Calculated properties

binary-encounter-Bethe (BEB) theory on G0W0 levels//ωB97X-D3(BJ) predicts that gaseous La(SH) (name: (sulfanyl)lanthanum) (remark: not checked against measurements; spin-contaminated) has a total electron-impact ionization cross section at 8 eV of 2.25 Å², a total electron-impact ionization cross section at 10 eV of 3.92 Å², a total electron-impact ionization cross section at 12 eV of 5.77 Å², a total electron-impact ionization cross section at 15 eV of 7.97 Å², a total electron-impact ionization cross section at 20 eV of 10.3 Å² and a total electron-impact ionization cross section at 30 eV of 12.5 Å². BEEF-vdW on rev-vdW-DF2 geometries gives an ordered monolayer of the phosphonic acid C8H19O3P (R-PO(OH)2 → RPO3H* + ½ H2, R = octyl) on unmodified rhodium (111) (remark: this kind of calculation missed its lab check) a most favourable monolayer density in terms of energy per molecule (of 3.22, 4.02 and 4.6) of 3.22 molecules/nm². LC-ωPBE-D3(BJ)/SMD//B3LYP-D4 with no outer waters gives the aqueous conversion of [Hg(NO3)2(H2O)4] (distorted octahedral, singlet, ligand bound by 2 O) to [Hg(NO3)2(H2O)2] (seesaw, singlet, ligand bound by 2 O) (balanced by liquid water; ligand, in any protonation state: nitrate) (remark: not checked against measurements) a standard free energy change ΔG° at 25 °C of -24.3 kJ/mol. DD-PBE0 on HSE06 geometries predicts that W on In's site next to Zn on Ga's site in InGaZnO4 (P2/m) (Ga and Zn ordered in rows, charge 0, spin 1, on the In site with 6 O at a mean 2.19 Å, about Cs symmetry, nucleus: In with 6 O at 2.14 to 2.21 Å, 3.32 Å from the atom with the most spin, mean of 2 alike) (remark: sensitive to the k-mesh) has a CQ(¹¹⁵In) of 158 MHz and an atomic spin population (Voronoi partitioning) of 0.020 electrons.